Simulation summary

WC predicts that KBa2O6I [Fm-3m] has a volume of 16.2 Å³/atom.